crystal; symmetry; system; theory; surface energy γ [J m-2]
B12Y; Fm-3m; (110)-oriented surface, top layer half a layer of YB2, then 5 B; DFT-r2SCAN; 2.6
MnSe4Y2; Fd-3m; (110)-oriented surface, top layer half a layer of YSe2, then YMnSe2; r²SCAN+rVV10; 0.9
GdTe2Tl; R-3m; (10-17)-oriented surface, top layer half a layer of Tl, then Te; r²SCAN+rVV10; 0.4
Hf3TiN4; R-3m; (0001) surface, ending in half a plane of Ti over N; DFT-r2SCAN; 2.8
β-F2Sn; P212121; (101)-oriented surface, top layer Sn, then F; DFT-r2SCAN; 0.1
chalcopyrite-type BeP2Si; -; (101)-oriented surface, top layer half a layer of P, then Be; DFT-r2SCAN; 1.4
Sb2Se3; P21/c; (021)-oriented surface, top layer 2 Se, then Sb; r²SCAN+rVV10; 0.3
hexagonal PZr; P63/mmc; (10-11)-oriented surface, top layer half a layer of P, then P and Zr; DFT-r2SCAN; 1.6